Calculated properties

crystal  space group  theory  result
cadmium thiogermanate (Cd₄GeS₆)  Cc  AMSET without the carriers' screening of phonons (r2SCAN's bands fitted to HSE06's, with spin-orbit coupling)  electron mobility at room temperature (AMSET) 89 cm² V⁻¹ s⁻¹; maximum n-type power factor at room temperature (AMSET) 1.7 μW/(cm K²); Seebeck coefficient calculated with AMSET at room temperature and an electron concentration of 10¹⁹ cm⁻³ -129 μV K⁻¹; peak n-type ZT at room temperature with an assumed lattice thermal conductivity 0.05; AMSET electron mobility along the second-best axis at room temperature 85 cm² V⁻¹ s⁻¹; electron POP scattering rate at room temperature (undoped crystal) 83.0 per ps
In₂SeY₂  R3̄m  r2SCAN, from the optical spectrum  intraband plasma frequency 4.23 eV